Computed values

HISS gives N substituting for O, with H added, near the a-HfO2/a-In3GaZn2O8 interface (0.5 Å into the amorphous In3GaZn2O8 from interface 1) (remark: one site in one model; a metastable level in HSE06; the glass itself may hold the carrier; the passivant doesn't stay bonded at the defect; a nearby site is lower; a lower state of another sort isn't counted; includes a wider rearrangement of the stack; the same calculation in HSE06 missed its lab check) a trap energy E_T − E_V for the +4/+3 transition, with respect to the a-In3GaZn2O8 valence band of 2.38 eV.